Calculated properties

Q: What does PBE give for Nb3MoSi4 (Pm)?
A: The near-Fermi-level density of states (DOS, window half-width ≈ 0.2 eV) is 0.599 states/eV per atom.

Task: estimate the r2SCAN result for monoclinic RbNaFeO2 (C2/c).
Answer: total magnetic moment per atom 0.00 Bohr magnetons per atom

Task: estimate the r2SCAN result for rhombohedral perovskite GaLaO3 ((0001)-plane biaxial strain: +2.4%, cell clamped out of plane) (remark: without LO-TO splitting).
Answer: highest optical phonon frequency at Γ 656 cm^-1

Task: estimate the PET-OMat-S (machine-learned potential) result for tetragonal LaNi2Ge2 (I4/mmm).
Answer: volume per atom 17.5 Å3/atom

Q: What does PBEsol give for rock-salt NbC (Fm-3m)?
A: The near-Fermi-level density of states (DOS, window half-width ≈ 0.2 eV) is 0.361 states/eV per atom, the average band velocity magnitude at E_F is 8.205 10⁵ m/s, the Hill shear modulus is 213.7 GPa, the Young's modulus (Voigt–Reuss–Hill average) is 524.9 GPa, the C11 is 718.8 GPa and the C12 is 123.3 GPa.
Experimentally, NbC (Fm-3m) has a shear modulus of 188 GPa (B1, 300 K), a Young's modulus of 580 GPa, a C11 of 620 GPa (rock salt, single crystal) and a C12 of 200 GPa (rock salt, single crystal).

Q: What does PBE+U give for triclinic Cs3Mn2NiO6 (P1)?
A: The unit cell dimension a is 6.877 Å, the unit-cell parameter b is 8.391 Å and the c-axis lattice parameter is 8.596 Å.

Q: What does PET-OMat-S (machine-learned potential) give for tetragonal ordered Fe3Ge0.5Si0.5 (P4/mmm)?
A: The lowest ω_opt(Γ) (< 0 if imaginary) is 148.8 cm^-1.

Q: What does HSE06 give for stannite-type Ag2ZnSnS4 (+1.8% shear, axes [110] and [001])?
A: The computed energy band gap is 1.20 eV.

Task: estimate the PBE result for monoclinic PtNiGe2 (P2_1/m) ((001)-plane biaxial strain: -0.5%).
Answer: near-Fermi-level density of states (DOS, window half-width ≈ 0.2 eV) 0.385 states/eV per atom, elastic strain energy 0.572 meV per atom and average in-plane normal stress (+ tensile, − compressive) -1.057 GPa

Q: What does PBEsol give for hexagonal HfSiC2 (P6_3mc)?
A: The effective mass of electrons is 0.31 m0.

Task: estimate the PBEsol result for hexagonal VN (P6_3/mmc) ((0001)-plane biaxial strain: +0.5%).
Answer: near-Fermi-level density of states (DOS, window half-width ≈ 0.2 eV) 0.401 states/eV per atom, average band velocity magnitude at E_F 2.859 10⁵ m/s, elastic strain energy 0.967 meV per atom and average in-plane normal stress (+ tensile, − compressive) 3.703 GPa

Q: What does PBE+D3(BJ) give for orthorhombic InB6N7 (Fmm2)?
A: The enthalpy of formation is -0.85 eV/atom.